r2SCAN+rVV10 gives the band of the bend of OH bonded to Hf and Ta (mixed with the Hf-O stretch of O bonded to Hf and Ta; the lower in wavenumber of 2 such; one mode per cell) at the reacting site after the step Ta-O-H* + HfCl4 → Ta-O-HfCl3* + HCl (earlier: TaCl5 binds at O-H and loses Cl as HCl, then H2O replaces the grafted group's Cl with OH, releasing HCl (four times)) on α-cristobalite SiO2(101) surface with 4.9 single silanol groups per nm² (slab model with a cell area of 1.6 nm²) (remark: such values missed their lab check in r2SCAN+rVV10; the product may have lower forms) a wave number (harmonic) of 537 cm-1. PBEsol on r2SCAN geometries predicts that Li on Al's site in OsAl (Pm-3m) (rich limits set by the pure elements or spontaneous vacancies, ignoring other compounds) (remark: not checked against measurements) has a solution energy of Li under Os-rich conditions, relative to bulk Li of 1.56 eV and a solution energy of Li under Al-rich conditions, relative to bulk Li of 2.27 eV.